{"formula": "single Cu adatom at a close-packed step on Cu(100) with Sn in every other edge site", "xc": "r2SCAN+rVV10", "remark": "this method missed its lab check on barriers; the adatom is metastable, as it's lower once it enters or rearranges the surface; the added element's arrangement is assumed", "E_a for hopping on the upper terrace [eV]": 0.621, "energy barrier for hops parallel to the step, at its lower edge [eV]": 0.418, "step-descent barrier by hopping, from the upper step edge [eV]": 0.835, "step-edge (Ehrlich–Schwoebel) barrier for interlayer hopping, descent saddle minus terrace saddle [eV]": 0.343, "interlayer diffusion barrier by the exchange (push-out) mechanism, from the upper step edge [eV]": 0.244, "Ehrlich–Schwoebel barrier for exchange (step-descent saddle energy minus terrace saddle energy) [eV]": -0.247}